First-principles data

DFT (PBEsol) predicts that HfScNi2Al10 (space group I4/mmm) has a V/N of 15.9 Å^3/atom.

PBEsol+U predicts that a Hf_Cu center in CuBC4N4 (space group P-43m, No. 215) (1/4 substitution) has a M_tot per cell of 0.997 Bohr magnetons and a largest local magnetic moment (spin contribution) of 0.349 Bohr magnetons.

DFT-LDA gives MnCr3Pt12 (space group Im-3m) a net magnetization of 0.74 Bohr magnetons per atom.

HSE06 hybrid DFT gives Au2Al (space group Pnma, No. 62) an average DOS within approximately ±0.4 eV of the Fermi level of 0.192 states/eV per atom.

r2SCAN+rVV10 predicts that Y3Ag2Al (space group P4/mmm, No. 123) has a V/N of 23.4 Å^3/atom.

DFT (PBEsol) gives the (1 1 0) Cs2TcBr6 surface (space group Fm-3m, No. 225) (3.7 Å thin film) an average DOS within approximately ±0.2 eV of the Fermi level of 1.774 states/eV per atom.

DFT (PBEsol) gives the (11-20) Ba2Pt surface (space group R-3m, No. 166) (9.0 Å thin film) a specific surface energy of 0.55 J m⁻².

DFT (PBEsol) predicts that Bi substituting for Al (site 2 of 3) in orthorhombic MnAl6 (1 in 24) has an average DOS within approximately ±0.4 eV of the Fermi level of 0.363 states/eV per atom.

DFT (PBEsol) gives Hg substituting for In in Mg2InBi (space group Pmmn) (1 in 8) (remark: doubtful) a substitution energy E_sub of -0.37 eV.

optB88-vdW gives a neutral Hf-on-Zr antisite (site 2 of 2) in HfZr2TaSe8 (space group P2/m) (24-atom cell) an average DOS within approximately ±0.4 eV of the Fermi level of 0.330 states/eV per atom.

r2SCAN meta-GGA predicts that a Se_Te center in Sc6IrTe2 (space group P31m, No. 157) (1/12 substitution) has a length of lattice vector a of 7.724 Å, a c-axis lattice parameter of 3.841 Å, an average bond length at the dopant site (9 nearest neighbors) of 2.982 Å and a relative change in volume per atom of -0.320 %.

DFT (PBEsol) predicts that Au5In (space group R32, No. 155) (remark: doubtful) has an average DOS within approximately ±0.4 eV of the Fermi level of 0.339 states/eV per atom.

r2SCAN+D3(BJ) predicts that MgCdCuZn3O6 (space group P3, No. 143) has an average DOS within approximately ±0.4 eV of the Fermi level of 0.255 states/eV per atom, a near-EF spin polarization of -97.08 %, a largest local magnetic moment (spin contribution) of 0.646 Bohr magnetons and a ΔE_mix vs. P31m MgCd2Zn3O6 and P31m MgCu2Zn3O6 of 14.46 meV per atom.

HSE06 hybrid DFT gives Si substituting for N (next to 2 Ga and 4 Sc) in Sc3GaN4 (space group Cmmm) (6.25% Si) a calculated width of the largest electronic gap close to EF of 0.287 eV and a calculated energy gap between occupied and unoccupied states of 0.000 eV.

r2SCAN-L gives RbKH2I4 (space group I422, No. 97) an electron effective mass m* of 0.80 m_e.

HSE06 hybrid DFT gives Pd8AgGa2 (space group C2/m) (remark: doubtful: it includes the strain energy of another functional's geometry) a ΔEf of -0.50 eV/atom.